Simulation summary

compound & space group & case & functional & remark & net spin magnetic moment per cell [μB] & largest atomic spin magnetic moment [μB] \\
\hline
scheelite-type LuO4V & I41/a, No. 88 & Pb_V, 1 out of 4 & r2SCAN+rVV10 & - & 1 & 0.185 \\
wolframite-type MoNiO4 & - & Ga_Ni, 1 out of 4 & r²SCAN & not the ground state & 5 & 1.597 \\
AsMgNaO4 & I-4, No. 82 & Ge_As, 1 out of 5 & r²SCAN & - & 1 & 0.219 \\
Ba2O3Zn & C2/c, No. 15 & Y_Ba (site 1 of 2), 1 out of 8 & r2SCAN+D3(BJ) & - & 0.938 & 0.045 \\
AsCrTe & P213, No. 198 & neutral Te_As, 24 atoms per supercell & r²SCAN & - & 24.99 & 3.224 \\
Mg2S4SeZn3 & Cm, No. 8 & neutral V_Zn (next to 3 S and 1 Se), 30 atoms per supercell & GGA-PBEsol & doubtful: the moment doesn't fit the electron count, so bands are partly filled on this k-mesh & 1.332 & 0.276 \\
SrWO4 & C2/c & Bi substituting for W, 1 in 4 & GGA-PBEsol & doubtful: it relaxed to a cell whose proportions differ from the given one's by over 8% & 1 & 0.142 \\
Al2Ga6NP7 & Pm, No. 6 & neutral V_P (site 5 of 7), 32 atoms per supercell & rMS-RPBEl & doubtful & 0.332 & 0.068 \\